DFT results

bare Ta(110), reaction ZnEt2 → ZnEt* + Et* (dissociative adsorption), 1.23 nm² cell | r2SCAN+rVV10 | qB(reacting Ta, TS): 0.39 e | qB(reacting Zn, TS): 0.26 e | qB(reacting C, TS): -0.46 e
α-cristobalite SiO2(101) with a single-silanol surface concentration of 4.9 × 10¹⁴ cm⁻², reaction O-Ta(NMe2)4* + H2O + H2O → O-Ta(NMe2)3(OH)* + HNMe2 + H2O (co-reactant's ligand exchange; following O-H* + Ta(NMe2)5 → O-Ta(NMe2)4* + HNMe2; the grafted Ta is bonded to one O of the surface), A_cell = 1.63 nm² | r2SCAN+rVV10 (remark: charges from the smooth valence density) | net charge on the reacting Ta atom from Bader analysis of the transition state: 2.73 e | net charge on the reacting N atom from Bader analysis of the transition state: -1.24 e